DFT results

## Bi10MnTe7 [P3m1]
r2SCAN+rVV10 results
volume: 34 Å³ per atom